When Sn_{In}-V_{Ga} in CuAu-type In0.5Ga0.5As (In and Ga in alternate (001) planes (the real alloy is mostly random), charge -2, atom: As with 1 Ga at 2.42 Å and 2 In at 2.60 Å, 2.2 Å from the defect) is calculated with r2SCAN ΔSCF (remark: such values missed their lab check; one k-point can split like atoms by about 0.3 eV), the As 3d core-level shift relative to the perfect crystal is -1.02 eV, the initial-state term of ΔE_B(As 3d) (defective minus perfect crystal) is -0.98 eV and the final-state relaxation contribution to the As 3d BE shift from the perfect-lattice value is -0.04 eV.
We ran r2SCAN ΔSCF on Hg on Ga's site in zinc-blende GaAs in F-43m (charge -1, atom: As with 3 Ga at 2.41 Å and 1 Hg at 2.59 Å, 2.6 Å from the defect) (remark: such values missed their lab check; one k-point can split like atoms by about 0.3 eV) and found that its As 3d core-level shift relative to the perfect crystal is -0.55 eV, its initial-state term of ΔE_B(As 3d) (defective minus perfect crystal) is -0.52 eV and its final-state relaxation contribution to the As 3d BE shift from the perfect-lattice value is -0.03 eV.